Task: estimate the GGA-PBEsol result for Cd substituting for Ta in TaB (Cmcm) (1 in 14).
Answer: density of electronic states g(E) within roughly 0.4 eV on either side of the Fermi level 0.239 states/eV per atom

Task: estimate the DFT-LDA result for Au on the vanadium site (12-fold site) in V<sub>3</sub>B<sub>2</sub> (No. 127) (1 in 18).
Answer: density of electronic states g(E) within roughly 0.4 eV on either side of the Fermi level 0.445 states/eV per atom

Q: What does DFT-LDA give for neutral O in an interstitial position in Al<sub>8</sub>IrHf<sub>2</sub> (No. 123) (33-atom cell)?
A: The density of electronic states g(E) within roughly 0.4 eV on either side of the Fermi level is 0.357 states/eV per atom.

Task: estimate the rSCAN result for Zr2WMo3 (R-3m).
Answer: density of electronic states g(E) within roughly 0.4 eV on either side of the Fermi level 0.545 states/eV per atom

Task: estimate the WC result for Ga<sub>2</sub>Co<sub>2</sub>Fe<sub>2</sub>NbTa (No. 115).
Answer: density of electronic states g(E) within roughly 0.4 eV on either side of the Fermi level 0.613 states/eV per atom, spin polarization near E<sub>F</sub> 54.32 %, largest on-site spin moment 0.571 μB, MAE (positive for easy axis) 0.000 meV atom⁻¹ and magnetocrystalline anisotropy energy density (positive for an easy axis) -0.004 MJ/m³

Q: What does r²SCAN give for Ga on the Pt site (site 3 of 5) in Cu<sub>5</sub>Pt<sub>7</sub> (No. 5) (1 in 21)?
A: The density of electronic states g(E) within roughly 0.4 eV on either side of the Fermi level is 0.779 states/eV per atom.

Q: What does r²SCAN give for Au on the Cu site (site 3 of 4) in AlCu<sub>4</sub>Pt<sub>3</sub> (No. 160) (25% Au)?
A: The density of electronic states g(E) within roughly 0.4 eV on either side of the Fermi level is 0.567 states/eV per atom.

Q: What does vdW-DF3-opt1 give for neutral antisite Ta on the Mo sublattice in MoNbTaP<sub>3</sub> (No. 8) (36-atom cell)?
A: The density of electronic states g(E) within roughly 0.4 eV on either side of the Fermi level is 0.354 states/eV per atom.

Q: What does SOGGA give for Hf on the Ti site in Co<sub>3</sub>Ti<sub>2</sub>Y (No. 123) (1 in 8)?
A: The density of electronic states g(E) within roughly 0.4 eV on either side of the Fermi level is 0.911 states/eV per atom, the spin polarization near E<sub>F</sub> is 0.61 %, the net spin magnetic moment per cell is 6.755 μB and the largest on-site spin moment is 0.787 μB.

Q: What does r²SCAN+D3(BJ)+SOC give for ZnLa<sub>4</sub>Mg<sub>3</sub> (No. 123)?
A: The density of electronic states g(E) within roughly 0.4 eV on either side of the Fermi level is 0.959 states/eV per atom.

Task: estimate the r²SCAN result for a neutral Mg vacancy (14-fold site) in Mg3Sc4Al (P4/mmm) (32-atom cell).
Answer: density of electronic states g(E) within roughly 0.4 eV on either side of the Fermi level 0.921 states/eV per atom

Q: What does HSE give for a neutral S-site vacancy (6-fold site) in CrMg<sub>6</sub>S<sub>8</sub> (No. 225) (30-atom cell)?
A: The density of electronic states g(E) within roughly 0.4 eV on either side of the Fermi level is 0.000 states/eV per atom, the net spin magnetic moment per cell is 6 μB and the largest on-site spin moment is 2.977 μB.

Task: estimate the optB88-vdW result for PtWNb<sub>14</sub> (No. 65).
Answer: density of electronic states g(E) within roughly 0.4 eV on either side of the Fermi level 1.034 states/eV per atom

Task: estimate the r²SCAN+rVV10 result for neutral antisite Al on the Hf sublattice in AlNbHf<sub>2</sub> (No. 123) (32-atom cell).
Answer: density of electronic states g(E) within roughly 0.4 eV on either side of the Fermi level 0.817 states/eV per atom

Task: estimate the HSE result for Sn on the Nb site in Co<sub>6</sub>NbTi (No. 187) (1 in 6).
Answer: density of electronic states g(E) within roughly 0.4 eV on either side of the Fermi level 0.593 states/eV per atom

Q: What does AM05 give for Ru on the Co site (9-fold site) in AlCoHf (No. 157) (1 in 9)?
A: The density of electronic states g(E) within roughly 0.4 eV on either side of the Fermi level is 0.711 states/eV per atom.